Calculated properties

According to DFT-PBEsol, CdBeGeSO$_3$ (space group P1) (remark: doubtful: the cell and its end members may not have kept one structure) has an energy of mixing from BeCdGeO4 and BeCdGeS4 in the I-4 structure of 7.080 meV/atom.